zinc-blende AlAs, palladium in an interstitial position | DFT (r2SCAN) | Bader charge of the Pd atom in charge state +1: -0.49 e | Bader charge of the Pd atom in charge state 0: -0.64 e
alpha-Al₂O₃ [R3̄c], palladium in an interstitial position | DFT (r2SCAN) (remark: the guest may have taken a host atom's site) | Bader charge of the Pd atom in charge state +4: 1.51 e | Bader charge of the Pd atom in charge state +3: 1.28 e